At the DFT (r2SCAN) level, $\mathrm{F_{i}}$-$\mathrm{Zn_{Si}}$ in Si (charge +1, C1 symmetry) shows a F-Si bond distance at the defect in the 64-site cell with one k-point of 1.643 Å and a total spin moment m$_{spin}$ of 2 Bohr magnetons.
At the RPBE at r2SCAN's lattice level, F on O's site next to Sn on Si's site in alpha-quartz SiO2 (P3221) (charge +1, C1 symmetry) shows a bond length r(F–Si) in the defect centre of 1.610 Å.